r²SCAN with HSE06 band edges gives a tantalum interstitial defect in boron nitride (F-43m) (remark: a lower state may be missing; not converged with the cell's size; spin-orbit coupling matters here, and is left out; less sure for a partly filled d or f shell; the host's gap may be too narrow; the guest may have taken a host atom's site) an E(0/+) - E_VBM of 3.72 eV, an E_CBM - E(0/+) of 2.07 eV, an E(-/0) - E_VBM of 5.60 eV and an E_CBM - E(-/0) of 0.19 eV.

r²SCAN with HSE06 band edges gives substitutional arsenic on the lanthanum site in rhombohedral perovskite lanthanum aluminate (remark: r2SCAN misplaces the host's 4f levels; the host's gap may be too narrow) an E(0/2+) - E_VBM of 0.83 eV, an E_CBM - E(0/2+) of 4.48 eV, an E(-/0) - E_VBM of 3.97 eV, an E_CBM - E(-/0) of 1.35 eV, an E(2-/-) - E_VBM of 4.55 eV and an E_CBM - E(2-/-) of 0.77 eV.

rev-vdW-DF2 predicts that an adatom of Pd on free-standing monolayer 1T-SnSe2 (remark: the adatom has sunk in, nearly as a split interstitial; such values missed their lab check) has an E(0/+) - E_VBM of 0.08 eV, an E_CBM - E(0/+) of 0.64 eV and a (+1/0) transition level referenced to vacuum of -6.10 eV.

G0W0 from r²SCAN + r²SCAN relaxation energies predicts that substitutional iridium on the aluminum site in InAl₃As₄ (P-43m) (ordered alloy) (remark: spin-orbit coupling matters here, and is left out; less sure for a partly filled d or f shell; not converged with the cell's size; not checked against measurements) has an E(-/0) - E_VBM of 1.59 eV.

hybrid DFT (HSE06) gives substitutional magnesium on the aluminum site paired with substitutional zirconium on the aluminum site in α-alumina (most stable geometry for each charge state) (remark: not checked against measurements) an E(0/+) - E_VBM of 0.39 eV, a pressure coefficient of the (+1/0) charge transition level with respect to the valence band edge of -7 meV/GPa and a ∂(E_CBM − ε(+1/0))/∂P of 58 meV/GPa.

DFT (r2SCAN) gives substitutional zirconium on the magnesium site in rocksalt magnesium oxide (overall spin moment 1 μB when the defect charge is +1, 2 μB when it is 0) (remark: this method missed its lab check) an E(0/+) - E_VBM of 5.08 eV and an E_CBM - E(0/+) of 0.61 eV.

DD-RSH-CAM predicts that substitutional strontium on the aluminum site in GaAl₃P₄ (P-43m) (ordered alloy) (remark: this method missed its lab check) has an E(0/+) - E_VBM of 0.31 eV, an E_CBM - E(0/+) of 2.15 eV, an E(-/0) - E_VBM of 0.80 eV and an E_CBM - E(-/0) of 1.66 eV.

HSE06 on r²SCAN geometries gives an Ti atom inserted into amorphous HfO₂ (averaged over cells with only the lowest-energy site of each counted) (remark: not checked against measurements; a learned potential made the glass; an electronic state is unsure) an E(2+/3+) - E_VBM of 3.89 eV.

dielectric-dependent range-separated hybrid r²SCAN gives Zn_S in free-standing monolayer 2H-WS₂ (remark: such values missed their lab check) an E(0/+) - E_VBM of 0.73 eV, an E_CBM - E(0/+) of 2.20 eV, a (+1/0) transition level referenced to vacuum of -5.70 eV, an E(-/0) - E_VBM of 2.09 eV, an E_CBM - E(-/0) of 0.84 eV and a (0/-1) transition level referenced to vacuum of -4.34 eV.

hybrid DFT (HSE06) predicts that Zn_Hf in free-standing monolayer 1T-HfS₂ (remark: one charge is never the lowest in HSE06 (negative U); such values missed their lab check) has an E(+/2+) - E_VBM of 0.65 eV, an E_CBM - E(+/2+) of 1.53 eV, a (+2/+1) transition level referenced to vacuum of -6.41 eV, an E(0/+) - E_VBM of 0.10 eV, an E_CBM - E(0/+) of 2.08 eV and a (+1/0) transition level referenced to vacuum of -6.96 eV.

hybrid DFT (HSE06) gives substitutional aluminum on the zirconium site in zirconia (P4₂/nmc) (remark: the host's gap may be too narrow; not checked against measurements) an E(+/3+) - E_VBM of 1.53 eV, an E_CBM - E(+/3+) of 4.18 eV, an E(-/+) - E_VBM of 1.56 eV and an E_CBM - E(-/+) of 4.14 eV.

DD-RSH-CAM predicts that substitutional gadolinium on the hafnium site in monoclinic hafnium oxide (P2₁/c) (remark: this method missed its lab check; 4f levels left out) has an E(-/+) - E_VBM of 1.53 eV and an E_CBM - E(-/+) of 5.32 eV.

hybrid DFT (HSE06) gives rhodium on a lattice site in diamond (carbon) (overall spin moment 1 μB when the defect charge is 0, 0 μB when it is -1) (remark: the spin is unsure) an E(-/0) - E_VBM of 4.20 eV and an E_CBM - E(-/0) of 1.09 eV.

DD-r²SCAN gives a phosphorus-vacancy complex in diamond-cubic germanium (Fd-3m) (overall spin moment 1 μB when the defect charge is 0, 0 μB when it is -1) (remark: the spin is unsure; depends on the cell's size) an E(-/0) - E_VBM of 0.16 eV and an E_CBM - E(-/0) of 0.54 eV.

DD-r²SCAN predicts that substitutional copper on the gallium site paired with substitutional silicon on the arsenic site in zincblende gallium arsenide (F-43m) (most stable geometry for each charge state) (remark: the pair may not be bound) has an E(2-/-) - E_VBM of 0.74 eV, a pressure coefficient of the (-1/-2) charge transition level with respect to the valence band edge of 13 meV/GPa and a ∂(E_CBM − ε(-1/-2))/∂P of 101 meV/GPa.

As measured, ZnSe (F-43m) has a defect level above the valence band of 110 meV (for As, acceptor, approximate value). hybrid DFT (HSE06) gives substitutional arsenic on the selenium site in zincblende zinc selenide (most stable geometry for each charge state) (remark: not checked against measurements) an E(-/0) - E_VBM of 0.58 eV, a pressure coefficient of the (0/-1) charge transition level with respect to the valence band edge of -10 meV/GPa and a ∂(E_CBM − ε(0/-1))/∂P of 82 meV/GPa.